Within HISS+SOC, the (001) face of YMoN<sub>3</sub> (space group C2/c, monoclinic) (8.6 Å film) (remark: doubtful: it includes the strain energy of another functional's geometry) is found to have a surface energy of 1.67 J/m².